1. rhombohedral BiIn₅Au₆ (R32, rhombohedral): DFT-r2SCAN (remark: doubtful) mixing energy relative to AuBi and AuIn in the P63/mmc structure -2.628 meV/atom
2. hexagonal BiInAu₂ (P-6m2, hexagonal): PET-OMat-S (machine-learned potential) mixing energy relative to AuBi and AuIn in the P63/mmc structure 7.897 meV/atom
3. rhombohedral Bi₅InAu₆ (R32, rhombohedral): vdW-DF-cx (remark: doubtful: it includes the strain energy of another functional's geometry) mixing energy relative to AuBi and AuIn in the P63/mmc structure 6.886 meV/atom